Calculated properties

When TeOF2 (P21) is calculated with r²SCAN+SOC, the valence spin splitting is 6 meV, the valence spin splitting coefficient α is 0.06 eV Å, the conduction spin splitting is 110 meV and the conduction spin splitting coefficient α is 0.40 eV Å.

We ran r²SCAN+SOC on Cs2LuF5 (C2/m) and found that its valence spin splitting is 0.00 meV, its valence spin splitting coefficient α is 0.00 eV Å, its conduction spin splitting is 0.00 meV and its conduction spin splitting coefficient α is 0.00 eV Å.

When BiCa2 (I4/mmm) is calculated with r²SCAN+SOC, the valence spin splitting is 0.00 meV, the valence spin splitting coefficient α is 0.00 eV Å, the conduction spin splitting is 0.00 meV and the conduction spin splitting coefficient α is 0.00 eV Å.

We ran r²SCAN+SOC on MgSr2Br6 (P21/c) and found that its valence spin splitting is 0.00 meV, its valence spin splitting coefficient α is 0.00 eV Å, its conduction spin splitting is 0.00 meV and its conduction spin splitting coefficient α is 0.00 eV Å.

When double perovskite InCa2SbO6 is calculated with r²SCAN+SOC, the valence spin splitting is 0.00 meV, the valence spin splitting coefficient α is 0.00 eV Å, the conduction spin splitting is 0.00 meV and the conduction spin splitting coefficient α is 0.00 eV Å.

We ran r²SCAN+SOC on Zn2TlNaF6 (P4/mmm) and found that its valence spin splitting is 0.00 meV, its valence spin splitting coefficient α is 0.00 eV Å, its conduction spin splitting is 0.00 meV and its conduction spin splitting coefficient α is 0.00 eV Å.

We ran r²SCAN+SOC on VO(AsO4) (Pna21) and found that its valence spin splitting is 1 meV and its conduction spin splitting is 0.00 meV.

We ran r²SCAN+SOC on K7TaAs4 (Pmn21) and found that its valence spin splitting is 12 meV, its valence spin splitting coefficient α is 0.10 eV Å, its conduction spin splitting is 13 meV and its conduction spin splitting coefficient α is 0.12 eV Å.

When Ca4NBr5 (C2/m) is calculated with r²SCAN+SOC, the valence spin splitting is 0.00 meV, the valence spin splitting coefficient α is 0.00 eV Å, the conduction spin splitting is 0.00 meV and the conduction spin splitting coefficient α is 0.00 eV Å.

We ran r²SCAN+SOC on SrBa2Ge12O27 (C2) and found that its valence spin splitting is 0.00 meV and its conduction spin splitting is 0.00 meV.

When C8H12O3 (P-1) is calculated with r²SCAN+SOC, the valence spin splitting is 0.00 meV, the valence spin splitting coefficient α is 0.00 eV Å, the conduction spin splitting is 0.00 meV and the conduction spin splitting coefficient α is 0.00 eV Å.

We ran r²SCAN+SOC on InCsSe2 (C2/c) and found that its valence spin splitting is 0.00 meV, its valence spin splitting coefficient α is 0.00 eV Å, its conduction spin splitting is 0.00 meV and its conduction spin splitting coefficient α is 0.00 eV Å.

We ran r²SCAN+SOC on ScHgRbF6 (P312) and found that its valence spin splitting is 27 meV and its conduction spin splitting is 0.00 meV.

We ran r²SCAN+SOC on Ti2K6OS6 (P21/c) and found that its valence spin splitting is 0.00 meV, its valence spin splitting coefficient α is 0.00 eV Å, its conduction spin splitting is 0.00 meV and its conduction spin splitting coefficient α is 0.00 eV Å.

When BaK6I8 (Fm-3m) is calculated with r²SCAN+SOC, the valence spin splitting is 0.00 meV, the valence spin splitting coefficient α is 0.00 eV Å, the conduction spin splitting is 0.00 meV and the conduction spin splitting coefficient α is 0.00 eV Å.

We ran r²SCAN+SOC on Ti6Bi7LaO24 (P1) and found that its valence spin splitting is 9 meV, its valence spin splitting coefficient α is 0.06 eV Å, its conduction spin splitting is 41 meV and its conduction spin splitting coefficient α is 0.47 eV Å.

We ran r²SCAN+SOC on C2H6O2S (Cmcm) and found that its valence spin splitting is 0.00 meV, its valence spin splitting coefficient α is 0.00 eV Å, its conduction spin splitting is 0.00 meV and its conduction spin splitting coefficient α is 0.00 eV Å.

When Cs2SrTe2O6 (R-3m) is calculated with r²SCAN+SOC, the valence spin splitting is 0.00 meV, the valence spin splitting coefficient α is 0.00 eV Å, the conduction spin splitting is 0.00 meV and the conduction spin splitting coefficient α is 0.00 eV Å.

We ran r²SCAN+SOC on Sr2PO4I (P21/c) and found that its valence spin splitting is 0.00 meV, its valence spin splitting coefficient α is 0.00 eV Å, its conduction spin splitting is 0.00 meV and its conduction spin splitting coefficient α is 0.00 eV Å.

When ordered Sr0.5Ca0.5AgP (P-3m1) is calculated with r²SCAN+SOC, the valence spin splitting is 0.00 meV, the valence spin splitting coefficient α is 0.00 eV Å, the conduction spin splitting is 0.00 meV and the conduction spin splitting coefficient α is 0.00 eV Å.

We ran r²SCAN+SOC on NaSb5O8 (P-1) and found that its valence spin splitting is 0.00 meV, its valence spin splitting coefficient α is 0.00 eV Å, its conduction spin splitting is 0.00 meV and its conduction spin splitting coefficient α is 0.00 eV Å.

We ran r²SCAN+SOC on GaIn2As3 (I-4m2) and found that its valence spin splitting is 0.00 meV, its valence spin splitting coefficient α is 0.05 eV Å, its conduction spin splitting is 0.00 meV and its conduction spin splitting coefficient α is 0.07 eV Å.

When La3As2O7Br (P42/mnm) is calculated with r²SCAN+SOC, the valence spin splitting is 0.00 meV, the valence spin splitting coefficient α is 0.00 eV Å, the conduction spin splitting is 0.00 meV and the conduction spin splitting coefficient α is 0.00 eV Å.

We ran r²SCAN+SOC on Bi2CaBa2 (Cmc21) and found that its valence spin splitting is 34 meV, its valence spin splitting coefficient α is 0.68 eV Å, its conduction spin splitting is 0.00 meV and its conduction spin splitting coefficient α is 0.06 eV Å.

We ran r²SCAN+SOC on C15H18O2S (P21) and found that its valence spin splitting is 0.00 meV and its conduction spin splitting is 0.00 meV.

We ran r²SCAN+SOC on InNa3As2 (P21/c) and found that its valence spin splitting is 0.00 meV, its valence spin splitting coefficient α is 0.00 eV Å, its conduction spin splitting is 0.00 meV and its conduction spin splitting coefficient α is 0.00 eV Å.

When KAgCO3 (Pcca) is calculated with r²SCAN+SOC, the valence spin splitting is 0.00 meV, the valence spin splitting coefficient α is 0.00 eV Å, the conduction spin splitting is 0.00 meV and the conduction spin splitting coefficient α is 0.00 eV Å.

We ran r²SCAN+SOC on In2TlNaBr4 (P2/m) and found that its valence spin splitting is 0.00 meV, its valence spin splitting coefficient α is 0.00 eV Å, its conduction spin splitting is 0.00 meV and its conduction spin splitting coefficient α is 0.00 eV Å.

We ran r²SCAN+SOC on CeOsP2 (R-3m) and found that its valence spin splitting is 0.00 meV, its valence spin splitting coefficient α is 0.00 eV Å, its conduction spin splitting is 0.00 meV and its conduction spin splitting coefficient α is 0.00 eV Å.

We ran r²SCAN+SOC on Sr2ZnZrS5 (Cmc21) and found that its valence spin splitting is 0.00 meV, its valence spin splitting coefficient α is 0.05 eV Å and its conduction spin splitting is 0.00 meV.

We ran r²SCAN+SOC on TiNa2Te3O12 (C2/m) and found that its valence spin splitting is 0.00 meV, its valence spin splitting coefficient α is 0.00 eV Å, its conduction spin splitting is 0.00 meV and its conduction spin splitting coefficient α is 0.00 eV Å.

When TlPtZrLi (F-43m) is calculated with r²SCAN+SOC, the valence spin splitting is 11 meV, the conduction spin splitting is 52 meV and the conduction spin splitting coefficient α is 0.47 eV Å.